DFT results

Compound	Space group	Case	Method	Remark	Substitution energy E_sub [eV]
β-TaNO	P2₁/c, no. 14	Zn incorporated on the Ta sublattice, on 1 of 8 sublattice sites	DFT-r2SCAN	-	8.06
Co₄PtNiAl₂	C2/m, no. 12	Sn incorporated on the Al sublattice, on 1 of 8 sublattice sites	DFT-r2SCAN	doubtful: it includes the strain energy of another functional's geometry	1.63
Ni3B	P1	Co substituting for Ni (next to 3 B and 10 Ni), 1 in 24	DFT-r2SCAN	doubtful: the cells may differ in a second way, such as a distortion that only some of them made, so their differences needn't come from the stated change	0.30
Mg4RhCu3	P4/mmm	Fe substituting for Rh, 1 in 4	DFT (LDA)	doubtful: it includes the strain energy of another functional's geometry	2.25
HfP₂S₆	Fdd2, no. 43	As incorporated on the P sublattice, on 1 of 8 sublattice sites	DFT-PBEsol	-	1.07
V₃Mo₅N₈	P3̄m1, no. 164	As incorporated on the N sublattice (next to 3 Mo and 3 V), on 1 of 16 sublattice sites	DFT-HSE06	-	3.54
Ga₆PSb₅	Pmm2, no. 25	Al incorporated on the Ga sublattice (site 3 of 4), on 1 of 24 sublattice sites	DFT-PBEsol	-	0.04
wurtzite-derived Zn₂PN₃	-	As incorporated on the N sublattice (next to 1 P), on 1 of 18 sublattice sites	r²SCAN+D3(BJ)	-	3.54